DFT (PBE) run on L21 LaCu2In finished: D(E) averaged from about 0.4 eV below to about 0.4 eV above EF = 0.389 states/eV per atom